Q: What does DFT (PBEsol) give for In2GaAlAs4 [P3m1] (on the lattice of In2GaAlP4)?
A: The elastic stiffness c33 is 176.3 GPa, the elastic stiffness c44 is 20.68 GPa, the isotropic Poisson ratio (VRH) is 0.381, the longitudinal wave speed cL in a polycrystal is 4.843 km/s, the speed of sound (shear waves, polycrystal) is 2.121 km/s and the Debye temperature (elastic) is 251.6 K.

Q: What does HSE06 hybrid DFT give for ordered Sn0.25Si0.75 [Pmmn]?
A: The calculated band-gap energy is 0.85 eV.

Task: estimate the MS1 result for ErRhIn5 [P4/mmm].
Answer: net magnetic moment μ 0.36 Bohr magnetons per atom

Q: What does r2SCANh give for Ca2MnSbO6 [C2/m] (+3.6% shear strain between [001] and [010]) (remark: not the ground state)?
A: The calculated band-gap energy is 2.02 eV.

Task: estimate the r2SCAN meta-GGA result for Sr2BiTaO6 [Fm-3m].
Answer: mass density 7.109 g/cm3, ⟨dNN⟩ 2.215 Å, a-axis lattice constant 8.517 Å and average distance from the Bi site to its 6 nearest neighbors 2.281 Å

Task: estimate the WC result for Ba4PbSeI2 [P2/m] (-3% biaxial strain in the (001) plane).
Answer: calculated band-gap energy 0.00 eV

Q: What does r2SCAN+D3(BJ) give for C6HCl2N3O6 [C2] (at 1.5 GPa) (remark: doubtful)?
A: The directionally averaged hole effective mass (harmonic mean) is 4.074 m_0.

Q: What does r2SCAN+D4 give for B7AlAs2Sb6 [Pm] (remark: doubtful: the gap is so narrow that the bands may be crossed or inverted)?
A: The calculated smallest direct gap is 0.116 eV.

Q: What does DFT-LDA give for TiAu3 [Pmmn] (remark: doubtful: it includes the strain energy of another functional's geometry)?
A: The formation enthalpy is -0.38 eV per atom.

Q: What does GAM give for Cu2GeTe3 [Imm2]?
A: The mean density of states in a window of roughly ±0.2 eV centred on EF is 0.161 states/eV per atom.

Task: estimate the PBEsol+DMFT result for CoNiAg [P3m1] (on the lattice of CoNiCu).
Answer: max. long-lived d moment (PM state) 0.813 μ_B, largest instantaneous d-electron local moment 1.582 μ_B and quasi-particle mass in units of the bare band mass 2.165

Q: What does MACE-MPA-0 (machine-learned potential) give for Cu4Zn3 [I4/mmm]?
A: The atomic volume is 13.0 A^3/atom.

Task: estimate the HSE06 hybrid DFT result for LiBC4N4 [P-43m] (remark: doubtful).
Answer: directionally averaged hole effective mass (harmonic mean) 3.435 m_0

Q: What does HSE06 hybrid DFT give for Sr4Ru2CoNiSi4 [P1]?
A: The calculated band-gap energy is 0.00 eV.

Task: estimate the TASK result for KLiMnO2 [C2/m] (spins ferromagnetic).
Answer: maximum atom-resolved spin moment 4.464 μ_B

Q: What does SevenNet-0 (machine-learned potential) give for Sc4BSb2 [I4/mmm] (-2% biaxial strain in the (100) plane)?
A: The atomic volume is 21.2 A^3/atom.